Crystal & Symmetry & System & Theory & Result \\
\hline
palladium selenite & P2_1/m & 2D slab, 2-layer-thick film & LDA & electron affinity χ 4.45 eV \\
CuPt-type Ga2AsSb & - & - & PBE & cell parameter a 4.240 angstrom; cell parameter along the c axis 20.78 angstrom; theoretical density 5.175 g cm⁻³; mean nearest-neighbour distance 2.549 angstrom; minimum interatomic distance 2.498 angstrom \\